At the DFT-r2SCAN level, AsPO4 in Cmcm shows an electron effective mass m* of 1.34 m_e.
According to DFT-PBEsol, InGa2P2As in I-4m2 has an electron effective mass m* of 0.06 m_e.
According to DFT-r2SCAN, SrPtO3 in Cmcm has an electron effective mass m* of 1.31 m_e.
At the SCAN level, InAuZrCl6 in P3m1 shows an electron effective mass m* of 0.64 m_e.
According to DFT-r2SCAN, RbKSb2S4 in C2 has an electron effective mass m* of 0.54 m_e.
At the TPSS level, Ag2HfSe3 in Imm2 shows an electron effective mass m* of 0.29 m_e.
At the DFT-r2SCAN level, NaHSe in C2 shows an electron effective mass m* of 0.39 m_e.
At the DFT-PBEsol level, KTlO2 in P-3m1 shows an electron effective mass m* of 0.30 m_e.
At the DFT-HSE06 level, Pb3HgSTe3 in R3m shows an electron effective mass m* of 0.19 m_e.
According to EV93, CaSrNF in R3m has an electron effective mass m* of 0.41 m_e.
According to DFT-PBEsol, NaKTa2S4 in P-3m1 has an electron effective mass m* of 0.63 m_e.
According to DFT-r2SCAN, Rb2Ag2ThS4 in C2/m has an electron effective mass m* of 0.63 m_e.
At the SCAN level, Rb2K2BeAsP in R3m shows an electron effective mass m* of 0.30 m_e.
At the DFT-PBEsol level, Na2TaNbO6 in Imm2 shows an electron effective mass m* of 0.44 m_e.
According to optB88-vdW, CdSnGeZnO4 in Pm has an electron effective mass m* of 0.26 m_e.
At the DFT-PBEsol level, InB4PSb2As2 in P1 shows an electron effective mass m* of 0.37 m_e.
At the TASK level, Zn3PI3 in Pm shows an electron effective mass m* of 0.24 m_e.
According to DFT-r2SCAN, NaPt2S3 in R-3m has an electron effective mass m* of 0.43 m_e.
According to r²SCAN+D3(BJ)-ATM, Rb2PdSSe in Imm2 has an electron effective mass m* of 0.74 m_e.
At the DFT-r2SCAN level, KClF2 in R-3m shows an electron effective mass m* of 1.35 m_e.
At the r²SCAN+D3(BJ) level, La5YO9 in P31m shows an electron effective mass m* of 1.25 m_e.
According to DFT-PBEsol, NiSe6Br2 in P-1 (remark: doubtful) has an electron effective mass m* of 0.83 m_e.
According to DFT-PBEsol, Sr4AsSbBr2 in P2/m (remark: doubtful) has an electron effective mass m* of 0.28 m_e.
According to r²SCAN+SOC, AgCs2GaF6 in P-3m1 has an electron effective mass m* of 0.59 m_e.